V$_{8}$O in P4$_{2}$/mnm; optB88-vdW//rev-vdW-DF2 (remark: not checked against measurements; open d shells are described poorly without a U); energy of formation: -0.5 eV per atom
a free-standing (100) film of 8 cation layers cut from tetragonal (P42/nmc) HfO2, indexed on a 3.6 × 3.6 × 5.2 Å cell, at -3% biaxial strain, bare; r2SCAN+rVV10 (remark: not checked against measurements); energy of the equally strained crystal that it was cut from relative to the bulk monoclinic (P21/c) phase without strain: 194.4 meV per cation
amorphous 4:1:1 indium-gallium-zinc oxide, O atom (bonded to 2 In, 1 Ga and 1 Zn; 3.34 Å from the defect) at interstitial H (charge -1; as a hydroxyl; nearest metals Zn at 2.3 Å, In at 2.5 Å, In at 2.6 Å, In at 2.6 Å and In at 2.8 Å); HSE06 on r2SCAN geometries (remark: such values missed their lab check; a learned potential made the glass; it may ionize in a larger cell; metals trap two of the electrons, and in HSE06 such forms are almost never as stable as charge +1); quadrupole coupling C_Q of ¹⁷O: -2.37 MHz
EtI adsorbed on TiN(111), with a full layer of NH in the places of the next N, molecularly adsorbed at 1.08 per nm²; r2SCAN+rVV10 (remark: an idealized termination); shortest nonbonded distance from adsorbate I to surface H: 3.02 Å; largest change in I-C bond length on adsorption: 0.008 Å; largest change in C-H bond length on adsorption: 0.002 Å; largest change in C-C bond length on adsorption: 0.000 Å
alpha-quartz SiO2 in P3221, C on Si's site next to interstitial O, charge +1, spin 1/2, about C1 symmetry, nucleus: O with 1 O at 1.33 Å, part of the defect and with the most spin; HSE; isotropic ¹⁷O hyperfine coupling a: -44.8 MHz; axial ¹⁷O hyperfine coupling b (A∥ = a + 2b): -123 MHz; quadrupole coupling eQVzz/h of ¹⁷O: 20.2 MHz; field-gradient asymmetry η: 0.53; net spin on the atom (in its Voronoi cell): 0.723 electrons; net s spin on the atom (in its PAW sphere): 0.010 electrons
BaNi$_{2}$Si$_{2}$ in Cmcm, relaxed using the r2SCAN functional, b the shortest axis and c the longest; LAK + Boltzmann transport with a constant relaxation time (remark: the same calculation in r2SCAN missed its lab check on Hall coefficients for a constant mean free path; the mean Hall coefficient's sign depends on the scattering that is assumed); ordinary weak-field Hall coefficient at 295 K (negative if electron-like) (field along a): 0.859 ×10⁻¹⁰ m³/C; ordinary weak-field Hall coefficient at 295 K (negative if electron-like) (field along b): 7.67 ×10⁻¹⁰ m³/C; ordinary weak-field Hall coefficient at 295 K (negative if electron-like) (field along c): -4.51 ×10⁻¹⁰ m³/C; ordinary weak-field Hall coefficient at 295 K (negative if electron-like) (averaged over directions): 1.34 ×10⁻¹⁰ m³/C
polar orthorhombic (Pca21) ZrO2 with Ba on 3.12% of the cation sites and compensating vacancies on 1.56% of the O sites, clamped to the polar phase's (111) plane at 0% biaxial strain, in its own lowest orientation, one quasi-random Zr31BaO63 cell; r²SCAN (remark: not checked against measurements); shortest edge of the pseudocubic cell: 5.075 Å; middle edge of the pseudocubic cell: 5.122 Å; longest edge of the pseudocubic cell: 5.307 Å
aqueous [Y(NH3)(H2O)7]³⁺, square antiprismatic, singlet; B3LYP-D4/C-PCM with no outer waters; bond length from Y to ammonia: 2.473 Å; shortest bond length from Y to water: 2.394 Å; longest bond length from Y to water: 2.420 Å
amorphous Al$_{2}$O$_{3}$ on cubic bixbyite In$_{2}$O$_{3}$(001), model's only O atom bonded to three Al and one In in the amorphous Al2O3 in a stack; PBEsol on HSE06 geometries (remark: atoms' shifts narrowly missed their lab check; one small model of the interface; includes this model's interface dipole); initial-state O 1s binding-energy shift (relative to the mean line inside the bixbyite In2O3): -0.35 eV
fourth intermediate in the aqueous cleavage of the Si-N bond of SiF3-N(SiH3)2 (a cluster model of silicon nitride) by HCl, 3 further explicit waters, etchant at 1 mol/L, its parts already together, associative path; at this point: adduct; B3LYP-D4/C-PCM; Si-N distance (bond to the leaving group): 2.010 Å
corundum (alumina), substitutional In on the Al site (In$_{Al}$), charge -1, spin 1/2, about C3 symmetry, nucleus: In with 6 O at 2.10 to 2.34 Å, part of the defect and with the most spin; r2SCAN on HSE06 geometries (remark: this charge is never the stable one); quadrupole coupling eQVzz/h of ¹¹⁵In: 148 MHz; net spin on the atom (in its Voronoi cell): 0.395 electrons
I-doped Cu(110) (one substitutional dopant, site 3.7 Å below the surface); r2SCAN+rVV10 on rescaled rev-vdW-DF2 geometries (remark: the same calculation in rev-vdW-DF2 missed its lab check on pure metals); substitution energy (I taken from gaseous HI minus ½ H2, Cu returned to solid Cu): 2.84 eV
La,Y-codoped polar orthorhombic (Pca2_1) ZrO$_{2}$ with La on 3.12% and Y on 3.12% of the cation sites and compensating vacancies on 1.56% of the O sites, unstressed, one Zr$_{30}$LaYO$_{63}$ SQS, uniform polarization inversion, polar → tetragonal → reversed polar; r2SCAN+rVV10; mean travel of the anions relative to the cations: 0.524 Å; effective charge of an anion over its travel: -1.97 e
slab model of the antipolar orthorhombic Pbca ZrO$_{2}$ (010) surface (free-standing, 6 cation layers), ε$_{∥}$ = -1.5% (biaxial), both faces clean, (hkl) in the 10.1 × 5.3 × 5.1 Å setting; r2SCAN on r2SCAN+rVV10 geometries (remark: not checked against measurements); surface energy (mean of both faces, relative to the equally strained crystal): 1.8 J/m²; energy relative to the bulk monoclinic (P21/c) phase without strain: 529.0 meV per cation; energy of the equally strained crystal that it was cut from relative to the bulk monoclinic (P21/c) phase without strain: 64.5 meV per cation; magnitude of the difference between its faces' vacuum levels: 0.00 eV
TiI4* + AlH2* -> AlH2I* + TiI3* on γ-TiAl(110) with Al termination; harmonic transition-state theory on RPBE//rev-vdW-DF2 (remark: may include the slab's own magnetism; an adsorbed state has a lower form, perhaps behind a barrier; the path may rise further; only an estimate, as no saddle converged); log10 of the forward rate constant in s⁻¹ (200 °C, per site at unit coverages): 11.5; log10 of the forward rate constant in s⁻¹ (300 °C, per site at unit coverages): 11.6; log10 of the forward rate constant in s⁻¹ (400 °C, per site at unit coverages): 11.7
TiSi2 in Fddd, Fe migration by the vacancy mechanism, on Ti's site, paired with a vacancy of Ti, axes a < b < c; RPBE on r2SCAN geometries (remark: not checked against measurements); solute-vacancy binding energy (positive if they attract): 0.36 eV
NiAl (nickel monoaluminide) in Pm$\bar{3}$m, substitutional Ru on the Al site (Ru$_{Al}$); LAK + defect scattering theory (remark: not checked against measurements); residual resistivity in the dilute limit: 12.8 μΩ cm per at.%
amorphous 2:1:1 indium-gallium-zinc oxide, In atom (bonded to 5 O; to 6 O without the defect; 2.20 Å from the defect) at an O vacancy (charge 0; the missing O was bonded to 2 In, 1 Ga and 1 Zn; nearest metals Ga at 1.7 Å, In at 2.0 Å, In at 2.2 Å, Zn at 2.2 Å and Zn at 3.1 Å); r²SCAN (remark: not checked against measurements; a learned potential made the glass; it may ionize in a larger cell; with the core hole its sign may differ); initial-state In 1s binding-energy shift (relative to its element's mean in the defect-free film): 0.71 eV; initial-state In 1s binding-energy shift (relative to the same atom without the defect): 0.43 eV
the reaction CoH(PF3)4(g) + 1/3 Si3H8(g) → CoSi(s) + 4 PF3(g) + 11/6 H2(g); r2SCAN+rVV10//rev-vdW-DF2 (remark: this method missed its lab check, putting depositions too far uphill); electronic reaction energy: 1.59 eV; reaction free energy with each gas at 1 bar (200 °C): -1.80 eV; reaction free energy with each gas at 1 bar (300 °C): -2.43 eV; reaction free energy with each gas at 1 bar (400 °C): -3.05 eV
polar orthorhombic (Pca21) Hf0.5Zr0.5O2 with N on 1.56% of the anion sites and F on 1.56% of the anion sites, zero stress, one Hf$_{16}$Zr$_{16}$O$_{62}$NF special quasirandom structure (SQS); HSE (remark: not checked against measurements); calculated band gap (counting any defect levels): 5.4 eV
Si-terminated fluorite NiSi2(111) roughened by a half-monolayer strip of its own atoms between two straight steps, cut with its top layer 0.78 Å above the next (Ni) layer, steps about 13.2 Å apart, 100 Å² surface cell; r2SCAN + Boltzmann transport (remark: this method missed its lab check on pure metals); diffuseness 1 - p of electron scattering (share of drift momentum lost, 0 if specular): 0.559; added resistivity times thickness per surface of a thick film (averaged over current directions): 16.96 μΩ cm nm; added resistivity times thickness per surface of a thick film (current along [10-1], parallel to the steps): 13.62 μΩ cm nm; added resistivity times thickness per surface of a thick film (current along [1-21], across the steps): 20.40 μΩ cm nm
H-transfer step from adsorbed HN(CH$_{3}$)$_{2}$ to the Ni(111) surface, HN(CH$_{3}$)$_{2}$* → CH$_{3}$NHCH$_{2}$* + H*; RPBE//rev-vdW-DF2 (remark: not checked against measurements); reaction energy (each species adsorbed separately): 0.33 eV
amorphous InGaZnO4 of low density (5.24 g/cm³), In atom (bonded to 5 O; to 6 O without the defect; 3.52 Å from the defect) at an O vacancy (charge 0; the missing O was bonded to 1 Ga and 2 Zn; nearest metals Ga at 1.4 Å, Zn at 1.6 Å, Zn at 2.4 Å, Zn at 3.2 Å and In at 3.5 Å); HSE06 on r2SCAN geometries (remark: such values missed their lab check, which had only other elements; a learned potential made the glass); quadrupole coupling C_Q of ¹¹⁵In: -217 MHz
atomic hydrogen incorporated interstitially just below the Si-terminated (111) facet of CoSi$_{2}$, 2.0 H/nm², most stable site at a depth of 2.58–5.16 Å; RPBE on rescaled rev-vdW-DF2 geometries (remark: the same calculation in rev-vdW-DF2 missed its lab check on pure metals; the thin clean slab is slightly more stable with its upper planes slid); absorption energy (H taken from gaseous ½ H2, negative if exothermic): 0.98 eV; energy relative to H on the surface: 1.23 eV
gas-phase dissociation Sr(C5Me5)2⁻ → Sr(C5Me5)⁻ + C5Me5; ωB97M-V//ωB97X-D3(BJ) (remark: not checked against measurements; more diffuse functions might bind the anion more); dissociation energy at 0 K: 2.78 eV
reaction of adsorbed SiCl with adsorbed H to form adsorbed HCl and adsorbed Si on molybdenum (321); r2SCAN+rVV10//rev-vdW-DF2 (remark: the same calculation in rev-vdW-DF2 missed its lab check; the barrier may be far too high, as the path may not begin at the reactant's lowest pose; probably too high; only an estimate, as no saddle converged); activation barrier from the separately adsorbed reactants: 1.83 eV
amorphous InZnO_x (In/Zn = 5/1), In atom (bonded to 6 O; 3.93 Å from the defect) at interstitial H (charge +1; as a hydroxyl; nearest metals In at 2.6 Å, In at 2.7 Å, In at 2.7 Å, In at 2.8 Å and In at 3.0 Å); LAK on r2SCAN geometries (remark: such values missed their lab check, which had only other elements; a learned potential made the glass); quadrupole coupling C_Q of ¹¹⁵In: 223 MHz
an O vacancy in amorphous In-Ga oxide (In:Ga = 1:5); HSE (remark: a learned potential made the glass; probably too shallow; leaves out levels buried in the valence band); standard deviation over sites of the filled Kohn-Sham defect level (charge 0): 0.41 eV
the gas-phase reaction Mo(OMe)4 → MoH(OMe)3 + HCHO; CCSD(T)//PBE0-D3(BJ) (remark: not checked against measurements; a ground state's spin is unsure); reaction enthalpy at 298 K: 140.2 kJ/mol
W_Ru defect 2.2 Å beneath the CsCl-type RuSi(110) surface with mixed Ru/Si termination; RPBE on rescaled rev-vdW-DF2 geometries (remark: the same calculation in rev-vdW-DF2 missed its lab check on pure metals); substitution energy (W taken from solid W, Ru returned to solid Ru): 2.10 eV; segregation energy (from the like site 4.2 Å deep, negative if this site is favored): 0.31 eV
epitaxial Rh strained to the in-plane lattice of Cu(110), 3 monolayers; r2SCAN+rVV10; work function: 4.81 eV; shortest distance from the first layer to substrate Cu: 2.58 Å; Bader charge per atom of the first layer: -0.13 e; magnitude of the top layer's Hirshfeld spin moment per atom: 0.43 μB; top layer's d-band centre relative to the Fermi level: -1.89 eV
silicon on the boron site in freestanding monolayer h-BN; HSE; most stable charge with Fermi level in mid gap: 0.00 e; highest stable charge: 1 e; lowest stable charge: -1 e